r²SCAN predicts that a dilute Zr solute in A15 Nb3Si (Pm-3n) has a heat of solution of Zr of -0.40 eV, a heat of solution of Zr at saturation of 0.06 eV and a change of volume by one atom of Zr of 8.9 Å³.
r²SCAN gives an isolated Zr impurity in Mn3FeSi4 (R3, #146) a heat of solution of Zr of 0.94 eV, a heat of solution of Zr at saturation of 2.76 eV and a change of volume by one atom of Zr of 12.8 Å³.